Calculated properties

We ran MS0 on Cu2InO2ScTe2 in P4mm (under 5 GPa pressure) and found that its calculated band gap is 0.0 eV.
We ran HSE06 on CoSn4 in Ccce (in the AuSn4 lattice) and found that its calculated band gap is 0.0 eV.
When BiCsLi4RbSb in Pmm2 is calculated with sX-LDA, the calculated band gap is 0.6 eV.
When AgGe2PdSr in F222 is calculated with AM05, the calculated band gap is 0.0 eV.
We ran PBE0-1/3 on LaLiSe2 in R-3m and found that its calculated band gap is 3.6 eV.
We ran HISS+SOC on ordered Ta0.5Nb0.5As2 in Cm (ε_[001] = +3%, uniaxial) (remark: doubtful: so small a gap may close between the k-points) and found that its calculated band gap is 0.0 eV.
We ran HSE06 on AuZn2AlTe4 in I-42m and found that its calculated band gap is 1.7 eV.
We ran rVV10 on GaGe3InTe6 in R3m and found that its calculated band gap is 0.0 eV.
We ran HSE12s on AsB5N4 in I-4 and found that its calculated band gap is 4.2 eV.
We ran PBEsol on CNNbTi in P4/mmm and found that its calculated band gap is 0.0 eV.
When rocksalt CsF in Fm-3m (ε_[001] = -0.8%, uniaxial) is calculated with PBEsol, the calculated band gap is 5.4 eV. When unstrained CsF (Fm-3m) is measured, the band gap is 10.0 eV.
We ran MS0 on Sr2Zn2BiSbF2 in P4mm (on the lattice of Ba2Zn2BiSbF2) and found that its calculated band gap is 0.0 eV.
When BaF6Sn in Fm-3m ((001)-plane biaxial strain: +1.6%, cell clamped out of plane) is calculated with PBEsol+D3, the calculated band gap is 5.3 eV.
We ran DD-PBE0 on high-pressure clinoenstatite (MgO3Si) and found that its calculated band gap is 8.6 eV. In experiments on MgO3Si (enstatite, Pbca), the band gap is 8.8 eV (300 K, normal-incidence specular reflectance).
When CuLaSi3 in Fmm2 is calculated with HSE06, the calculated band gap is 0.0 eV.
We ran MVS on brannerite-type CuO6V2 in C2/m and found that its calculated band gap is 0.8 eV.